Computed values

- ZrO2 (C2/m): DFT-PBE d_avg (Zr site to first-shell neighbours) 2.105 Å